Calculated properties

We ran HSE06-D3(BJ)//r2SCAN+rVV10 with a CCSD(T) cluster correction on the etch step (*Si)3Si• + CF3I(g) → (*Si)3SiI + CF3(g) (the dangling bond taking I from CF3I) on Si(111) with a full layer of F, one on each top Si atom (1.15 nm² surface cell) (remark: this method missed its lab check on barriers; no saddle was found; semilocal DFT tends to lower or remove radicals' barriers; the barrier from the intact adsorbed state is unknown) and found that its Ea,overall (largest rise from any state to a later one, incl. desorption) is 0.10 eV.
We ran HSE06-D3(BJ)//r2SCAN+rVV10 on the reaction O-SiHMe2* + H → O-SiMe2* + H2 (hydrogen abstraction by a radical; following O-H* + SiH2Me2 → O-SiHMe2* + H2; the grafted Si is bonded to one O of the surface) on α-cristobalite SiO₂(101) with a single-silanol surface concentration of 4.9 × 10¹⁴ cm⁻² (1.63 nm² supercell) (remark: not checked against measurements; no saddle was found) and found that its overall ΔE‡ including the desorption step (greatest rise from any state to any that follows it) is 0.05 eV.
When C penetration into Mo(110) (1.8 C/nm², most stable site at depth ≤ 2.15 Å → most stable site at 2.15–4.3 Å depth) is calculated with rev-vdW-DF2, the overall energy barrier without zero-point correction is 2.09 eV, the zero-point energy correction to the barrier is -0.03 eV and the pre-exponential factor at 300 °C is 8.1e+12 s⁻¹.